crystal; space group; system; theory; remark; surface energy [J/m²]
Y3Co2Ni; P4/mmm; (110) surface, 9.4 Å film; HSE06; doubtful: it includes the strain energy of another functional's geometry; 1.36
MoZn3(0001) slab; P63/mmc; 15.5 Å thick film; optB86b-vdW; doubtful: it includes the strain energy of another functional's geometry; 1.91
Y3Cu4Zn2(010) slab; C2/m; 4.3 Å thick film; LDA; doubtful: it includes the strain energy of another functional's geometry; 1.47
TaNb2Si2(100) slab; P4/mbm; 13.4 Å thick film; r2SCAN+SOC; -; 2.59